Formula  Space group  Case  Method  Remark  Result
m-zirconia  -  complex of Hf at the Zr position and N at the O position  HSE06  shallow levels aren't counted  lowest stable charge state -1 e
Pt2B (100) surface  Pnnm, No. 58  terminated by a half layer of B, with 2 Pt beneath  r²SCAN  -  perpendicular relaxation of the outermost boron atoms away from the slab's central plane -0.71 angstrom
YSbS3  P21/m, No. 11  Zr at the Y position  r2SCAN+rVV10 with HSE06 band edges  -  (0/+) CTL above the VBM 1.36 eV; (0/+) CTL below the CBM 0.02 eV
Ni2HoGe2 (001) surface  I4/mmm, No. 139  Ge-terminated, with 2 Ni beneath and, on the other side, Ho-terminated, with Ge beneath  r²SCAN  -  averaged surface energy E_surf 1.52 J m-2; mean surface stress (f_xx + f_yy)/2 (tension positive) 0.2 N/m